DFT results

LAK on r²SCAN geometries run on amorphous InGaZnO4 (cooled at 270 K/ps), In atom (bonded to 6 O at 2.11 to 2.27 Å), defect-free, quenched sample 1 (remark: such values missed their lab check, which had only other elements; a learned potential made the glass) finished: ¹¹⁵In quadrupolar coupling constant C_Q = 266 MHz